DFT-LDA run on 4H-SnS2 (P6_3mc, No. 186), ultrathin sheet, 4 layers finished: theoretical smallest direct gap = 1.527 eV; vs experiment: bulk SnS2 (CdI2 type (C6), P-3m1): smallest direct gap = 2.88 eV (direct transition, optical absorption)
optB88-vdW run on SbBr3 (C2/m, No. 12), ultrathin sheet, 1 layer finished: theoretical smallest direct gap = 2.682 eV
r2SCAN meta-GGA run on ordered Hg0.5Zn0.5Te (R3m, No. 160), (11-20) surface, 6.7 Å film finished: theoretical smallest direct gap = 1.391 eV
PBE0@PBE run on hexagonal GaS, ultrathin sheet, 1 layer finished: theoretical smallest direct gap = 4.423 eV; vs experiment: bulk GaS (hexagonal layered, P63/mmc): smallest direct gap = 3.1 eV